{"compound": "alpha-alumina", "system": "Ir(i), charge -2, spin 1/2, about C1 symmetry, nucleus: O with 4 Al at 1.81 to 2.14 Å, 4.48 Å from the atom with the most spin", "method": "DD-PBE0 on HSE06 geometries", "remark": "a lower, rearranged state exists", "isotropic ¹⁷O hyperfine coupling a [MHz]": -9.74, "axial ¹⁷O hyperfine coupling b (A∥ = a + 2b) [MHz]": -1.97, "quadrupole coupling eQVzz/h of ¹⁷O [MHz]": 3.53, "net spin on the atom (in its Voronoi cell) [electrons]": 0.011}
{"compound": "monoclinic hafnium oxide", "system": "Pd(Hf), charge -1, spin 1/2, about C1 symmetry, nucleus: O with 3 Hf at 2.07 to 2.18 Å and 1 Pd at 2.24 Å, 2.24 Å from the atom with the most spin", "method": "r2SCAN on HSE06 geometries", "remark": "in a test radical the isotropic part was over 25% off the all-electron value", "isotropic ¹⁷O hyperfine coupling a [MHz]": -75.9, "axial ¹⁷O hyperfine coupling b (A∥ = a + 2b) [MHz]": -16.5}
{"compound": "monoclinic zirconia", "space_group": "P21/c", "system": "Ru(Zr), charge -3, spin 1/2, about C1 symmetry, nucleus: O with 3 Zr at 2.07 to 2.16 Å, 2.99 Å from the atom with the most spin", "method": "PBEsol on HSE06 geometries", "remark": "this charge is never the stable one", "isotropic ¹⁷O hyperfine coupling a [MHz]": -19.1, "axial ¹⁷O hyperfine coupling b (A∥ = a + 2b) [MHz]": -4.00, "quadrupole coupling eQVzz/h of ¹⁷O [MHz]": -0.57, "net spin on the atom (in its Voronoi cell) [electrons]": 0.034}